Calculated properties

Li3Sn in Fm-3m, No. 225 (wavelength: 555, thickness: 10) was studied in PBEsol, for the best-conducting or the mean polarisation, where its energy of the lowest plasmon for the best-conducting or the mean polarisation equals 1.99 eV.